Calculated properties

Al5 Au2 Ca1 in Immm
functional: r²SCAN
colour CIELAB (L*): 82
colour CIELAB (a*): -2
colour CIELAB (b*): -3
colour CIELAB (C*): 3

Bi2 Ir1 Li1 O6 in P2$_{1}$/c
functional: r²SCAN
mean electron effective mass: 3.30 electron masses

Ce2 Rb2 S5 in Cmce
functional: r2SCAN+rVV10 shifted to the HSE06 gap
theoretical onset above band gap: 0.00 eV
onset of direct absorption at 10 per μm: 1.63 eV
direct absorption at 589 nm: 33 per μm
efficiency of an ideal solar cell 0.5 μm thick by direct absorption: 32.4 %

Li1 O13 V6 in C2/m
functional: r2SCAN+U
formation energy: -2.42 eV per atom

Mg4 N4 V1 in P-1
functional: r²SCAN
formation energy: -1.00 eV per atom

Cs1 F6 Mg1 Rh1 in Imma
functional: r²SCAN
electron density of states mass: 5.7 m_e
effective density of conduction states at 300 K: 3.4e+20 per cm³
distance to the next conduction band: 0.89 eV
hole mass: 6.0 m_e
hole density of states mass: 8.9 m_e
effective density of valence states at 300 K: 6.7e+20 per cm³

La1 Y1 in R-3m
functional: r²SCAN
volume: 34.8 Å³ per atom

P1 Pt3 Y1 in I4mm
functional: r²SCAN
states at Fermi level with spin-orbit coupling: 0.36 per eV per atom
cohesive energy with spin-orbit coupling: 5.66 eV/atom